Calculated properties

We ran DFT-PBEsol on Li8GeO6 (P63cm) (+1% uniaxial strain along [1-100]) and found that its hole conductivity effective mass (directional harmonic mean) is 2.201 m_0, its E(ε) − E(0) is 0.341 meV/atom and its applied uniaxial stress (σ > 0 for tension) is 1.198 GPa.